Calculated properties

r2SCAN+rVV10 gives SiMe3(NHSiMe3) adsorbed on Ir(111), with a quarter layer of O in fcc hollows (2×2) (coverage 0.98 per nm², intact) (remark: not checked against measurements) an adsorption energy (negative if bound) of -1.27 eV. RPBE-D3//r2SCAN+rVV10 predicts that H2O adsorbed on Si(100)-(2×1), with one H on each dimer atom (coverage 0.85 per nm², intact) (remark: not checked against measurements) has an adsorption energy (negative if bound) of -0.18 eV. HSE06-D3//r2SCAN+rVV10 predicts that Hf(OEt)4 adsorbed on amorphous SiO2 with 2.1 OSiMe3 and 2.1 OH per nm² (coverage 0.69 per nm², intact) (remark: not checked against measurements; one small patch, and a learned potential made the glass; counts from the monomer, though the vapour can be largely dimers; the surface is metastable, as it has a lower form) has an adsorption energy (negative if bound) of -1.32 eV. RPA@PBEsol//r2SCAN+rVV10 gives HF on θ-TaN(0001) with a full NH layer in place of the next N layer (coverage 1.12 per nm², intact) (remark: not checked against measurements; an idealized termination) an adsorption energy (negative if bound) of -0.33 eV. r2SCAN+rVV10 gives H2S adsorbed on H-terminated 4H-SiC(000-1), with one H on each top C atom (coverage 1.02 per nm², intact) (remark: not checked against measurements) an adsorption energy (negative if bound) of -0.15 eV. rev-vdW-DF2//r2SCAN+rVV10 gives the W(CO)6 adsorption complex on OH-covered amorphous Al2O3, with 7.2 OH groups/nm² (coverage 0.90 per nm², intact) (remark: not checked against measurements; one small patch, and a learned potential made the glass; the surface is metastable, as it has a lower form; a bond of the surface opens) an adsorption energy (negative if bound) of -0.61 eV. rev-vdW-DF2 predicts that adsorbed SiI4 on the Mo–Si-terminated t-MoSi2(110) surface (t = tetragonal) (remark: this method missed its lab check) has an adsorption energy (negative if bound) of -3.22 eV and a formation energy (against HI(g), SiH4(g) and H2(g)) of -5.89 eV. r2SCAN+rVV10 predicts that HF adsorbed on hydroxylated bixbyite In2O3(111), with 3.4 bridging OH per nm² (coverage 0.56 per nm², intact) (remark: not checked against measurements; at best metastable, as a reacted form is lower in r2SCAN+rVV10) has an adsorption energy (negative if bound) of -1.03 eV. RPBE-D3//r2SCAN+rVV10 gives tBuCOOH adsorbed on hydroxylated monoclinic HfO2(-111), with 2.3 terminal OH and 2.3 bridging OH per nm² (coverage 0.76 per nm², intact) (remark: not checked against measurements; at best metastable, as a reacted form is lower in r2SCAN+rVV10) an adsorption energy (negative if bound) of -1.36 eV. vdW-DF2 gives (2,4-dimethylpentadienyl)(ethylcyclopentadienyl)ruthenium adsorbed on bare Mo(110) (coverage 0.89 per nm², intact) (remark: the same calculation in r2SCAN+rVV10 missed its lab check; partly dissociated, with a bond stretched by over 18%) an adsorption energy (negative if bound) of -0.85 eV. RPBE-D3//r2SCAN+rVV10 predicts that aniline adsorbed on bare α-MoO3(010) (coverage 0.77 per nm², intact) (remark: the gap nearly closes, so it's sensitive to the cell and method) has an adsorption energy (negative if bound) of -0.71 eV. rev-vdW-DF2 predicts that adsorbed atomic nitrogen on the pristine β-Mo2N(001) surface (coverage 0.69 per nm²) (remark: the same calculation in r2SCAN+rVV10 missed its lab check; the surface is metastable, as it has a lower form) has an adsorption energy (negative if bound) of -6.31 eV and an adsorption energy (against half a free N2 molecule) of -1.15 eV. optB88-vdW//rev-vdW-DF2 gives Ru(CH2CHCHCH2)(PhEt) adsorbed on Ru(0001) precovered with 1.3 PhEt per nm² (1.59 nm² cell, PhEt: ethylbenzene) (remark: the same calculation in rev-vdW-DF2 missed its lab check on clean surfaces) an adsorption energy (negative if bound) of -2.65 eV and a change in adsorption energy from the clean surface (positive if weaker) of 0.61 eV. rev-vdW-DF2//r2SCAN+rVV10 gives PH3 on the bare MgO(100) surface (coverage 0.71 per nm², intact) (remark: not checked against measurements) an adsorption energy (negative if bound) of -0.27 eV. vdW-DF2 gives Hf(MeCp)2Me(OMe) adsorbed on TiN(111), with a full layer of O in the places of the next N, and H on one O in three (coverage 0.62 per nm², intact) (remark: not checked against measurements; an idealized termination) an adsorption energy (negative if bound) of -1.09 eV. rev-vdW-DF2//r2SCAN+rVV10 predicts that MeOH adsorbed on Si0.5Ge0.5(100)-(2×1), with one Cl on each dimer atom (coverage 0.82 per nm², intact) (remark: not checked against measurements; one random arrangement of the alloy) has an adsorption energy (negative if bound) of -0.28 eV. RPBE//rev-vdW-DF2 predicts that adsorbed AlF2I on Al/Ir-terminated IrAl(110) (remark: the same calculation in rev-vdW-DF2 missed its lab check; a pose with a barely broken bond is lower; some starts fell apart, so it may be short-lived) has an adsorption energy (negative if bound) of -1.71 eV and a formation energy (against Al(s), HF(g), HI(g) and H2(g)) of -4.95 eV. r2SCAN+rVV10//rev-vdW-DF2 gives Al(CH3)2Cl on the Al-terminated (110) surface of Al3Ti (remark: the same calculation in rev-vdW-DF2 missed its lab check; an adsorbate has partly split; some starts fell apart, so it may be short-lived) an adsorption energy (negative if bound) of -1.09 eV and a formation energy (against Al(s), CH4(g), HCl(g) and H2(g)) of -0.87 eV. r2SCAN+rVV10 predicts that BF3 over hydroxylated h-La2O3(0001) (hexagonal, 10.0 OH per nm²) (coverage 0.83 per nm², intact) (remark: not checked against measurements; one of several forms of this termination; the surface is metastable, as it has a lower form) has an adsorption energy (negative if bound) of -2.47 eV. RPBE-D3//r2SCAN+rVV10 gives (3-dimethylaminopropyl)dimethylindium adsorbed on bare amorphous InGaZnO4 (coverage 0.86 per nm², intact) (remark: not checked against measurements; partly dissociated, with a bond stretched by over 18%; one small patch, and a learned potential made the glass; at best metastable, as a reacted form is lower in r2SCAN+rVV10) an adsorption energy (negative if bound) of -1.67 eV. RPBE gives N2H4 on O-precovered W(110) (half monolayer, threefold hollows, 2×1 periodicity) (coverage 0.88 per nm², intact) (remark: not checked against measurements) an adsorption energy (negative if bound) of -0.61 eV. ωB97M-V//r2SCAN+rVV10 predicts that H2O adsorbed on hydroxylated monoclinic ZrO2(-111), with 2.3 terminal OH, 2.3 bridging OH and 2.3 H2O per nm² (coverage 0.75 per nm², intact) (remark: not checked against measurements) has an adsorption energy (negative if bound) of -1.02 eV. r2SCAN+rVV10 gives BiMe3 adsorbed on bare Cu(111) (coverage 1.14 per nm², intact) (remark: this method missed its lab check) an adsorption energy (negative if bound) of -1.18 eV. r2SCAN+rVV10//rev-vdW-DF2 gives Rh(acac)3 adsorbed on Rh(111) precovered with 0.6 acac per nm² (1.57 nm² cell, acac: acetylacetonate) (remark: the same calculation in rev-vdW-DF2 missed its lab check on clean surfaces; the slab's lower magnetic state isn't used) an adsorption energy (negative if bound) of -3.33 eV and a change in adsorption energy from the clean surface (positive if weaker) of -0.06 eV.